First-principles data

Within HSE06-D3(BJ)//r2SCAN+rVV10, the reaction CF3COOH → O2CCF3* + H* on amorphous HfO2 with 6.7 OH per nm² (1.19 nm² cell) (remark: not checked against measurements; one patch of a glass that a learned potential made; other bonds change too) is found to have an adsorbed-product state energy with respect to the isolated reactants of -1.70 eV.

the gas-phase reaction CH2C(OH)CHCO → CH2C(CH)OH + CO was studied in ωB97M(2)//PBE0-D3(BJ) (remark: not checked against measurements; a species has a lower, rearranged form), where its reaction enthalpy ΔrH at T = 298 K equals 289.0 kJ/mol.

Within r2SCAN+rVV10 on rescaled rev-vdW-DF2 geometries, atomic Si on the Rh(111) surface (1.8 Si atoms/nm², most stable site) (remark: the same calculation in rev-vdW-DF2 missed its lab check on pure metals; the slab may have a lower magnetic state) is found to have an adsorption energy (Si taken from solid Si, negative if exothermic) of -1.32 eV.

Within optB88-vdW//rev-vdW-DF2, adsorbed layer of Si atoms on Mo(111) (surface cell area 1.2 nm²) is found to have an average formation energy per adsorbed species at 17.5 per square nanometre, relative to SiH4 and H2 in the gas phase of -0.75 eV.